Computed values

- Mg2Sn2As3P (C2), K_i center: r2SCAN+rVV10 (remark: may include the filling of a band) binding energy of a single interstitial K atom -1.69 eV, insertion voltage V_ins (one K atom added) -1.69 V
- CsC2N5 (C2/c), K_i center: r²SCAN binding energy of a single interstitial K atom -0.10 eV, insertion voltage V_ins (one K atom added) -0.10 V, volume occupied by a single inserted K atom 38.0 Å3, change in the cell's net magnetic moment due to a single potassium interstitial 1 Bohr magnetons